DFT results

Ag<sub>2</sub>MgS<sub>4</sub>Si in I-42m, No. 121
functional: HSE06+D3
calculated VBM–CBM gap: 2.77 eV

GaGeO<sub>2</sub> in R-3m, No. 166
functional: r2SCAN
elongation ratio of the Wulff shape: 1
flatness of the minimum-surface-energy crystal shape: 1.4
area fraction of the dominant facet family in the Wulff shape: 47 %
⟨γ⟩_Wulff: 0.661 J m-2
energy of formation for a particle 5 nanometres in size: -1.396 eV/atom
sphericity of the Wulff shape: 0.88

palladium gallium arsenide (Pd<sub>5</sub>GaAs) in P4/mmm, No. 123, (111) surface plane
functional: r2SCAN
work function Φ: 4.76 eV

Sr4CdO5 in R-3m
functional: r2SCAN
ΔE<sub>f</sub>: -2.62 eV/atom

Ca-Zn-Al compound Ca<sub>4</sub>Zn<sub>3</sub>Al in Pmm2, No. 25, (001) surface plane
functional: r2SCAN
r2SCAN E<sub>ads</sub>(NH<sub>3</sub>, molecular): -0.75 eV

LaNi<sub>4</sub>O<sub>12</sub>Sb<sub>3</sub> in P1, No. 1
functional: r2SCAN
G-modulus: 66 GPa
elastic modulus (E): 168 GPa

chalcopyrite As<sub>2</sub>BeSn in I-42d, No. 122
functional: the study of doping limits (r²SCAN+rVV10, against HSE06's band edges)
E<sub>C</sub> − E<sub>F</sub> at the n-type doping limit: 0.12 eV
p-type doping limit relative to the valence band maximum: -0.40 eV
max(n-type doping limit below CBM, p-type doping limit above VBM): 0.12 eV

(10-12) ordered Mg<sub>0.2</sub>Hg<sub>0.8</sub>O surface in P3m1, No. 156
functional: r²SCAN+rVV10
remark: perhaps lowered by a distortion
surface formation energy: 0.84 J m-2